Within hybrid DFT (HSE06), monoclinic Au2Ga2Se3S (#8) is found to have a computed electronic band gap of 2.1 eV. Within DFT (PBEsol), rhombohedral Nb-Rh-Co-Ni compound NbRhCoNi3 (#160) (remark: not the ground state) is found to have a volume of 12 A^3/atom. Within PBEsol+DMFT, hexagonal Co-Pd compound CoPd5 (#189) is found to have a maximum long-time d-shell magnetic moment in the paramagnetic phase of 1.949 μ_B, an instantaneous d-shell moment (maximum over sites) of 2.073 μ_B and a mass enhancement factor of 2.453. Within DFT (PBEsol), hexagonal Mg-Ag-Zn compound MgAg2Zn3 (#191) is found to have a compression modulus of 90 GPa. Within DFT (PBEsol), trigonal Mn-Al-Pd compound Mn2AlPd9 (#164) is found to have a heat of formation of -0.3 eV per atom. Within DFT (r2SCAN), monoclinic Ag-Mg-Bi compound AgMgBi (#12) (remark: without LO-TO splitting) is found to have a top zone-centre optical mode of 235 1/cm. CaLaPdZn2 (Imm2) (+2.4% biaxial strain in the (100) plane, other dimensions held) was studied in DFT (r2SCAN) (remark: without LO-TO splitting), where its top zone-centre optical mode equals 203 1/cm. Nb6TeSe (Pm-3) was studied in PET-OMAD-S (machine-learned potential), where its compression modulus equals 168 GPa.